GaP (F-43m) with Sn replacing 3.12% of the Ga atoms (7.7×10²⁰ cm⁻³) (periodic charge-neutral doping, pristine r2SCAN lattice constants, SOC not included) was studied in HSE06 on r2SCAN geometries (remark: not checked against measurements), where its ΔEV on doping (host-core aligned) equals -0.032 eV, its band-unfolding weight of the VBM state equals 100 %, its percentage contribution of tin to the valence band maximum (VBM) equals 0.8 %, its ΔEC on doping (host-core aligned) equals -0.085 eV, its band-unfolding weight of the CBM state equals 97 % and its Sn character of the CBM equals 6.1 %. Within TASK on r2SCAN geometries, ZnO:As (P6₃mc) with [As] = 5.9×10²⁰ cm⁻³ (1.39% of Zn sites) (periodic array of neutral dopants, undoped r2SCAN lattice, site symmetry m, no SOC) (remark: not checked against measurements; another form is close in energy, and other methods may prefer it) is found to have a ΔEV on doping (host-core aligned) of 0.009 eV, a band-unfolding weight of the VBM state of 90 %, a percentage contribution of arsenic to the valence band maximum (VBM) of 0.1 %, a ΔEC on doping (host-core aligned) of 0.087 eV, a band-unfolding weight of the CBM state of 91 % and an As character of the CBM of 2.3 %.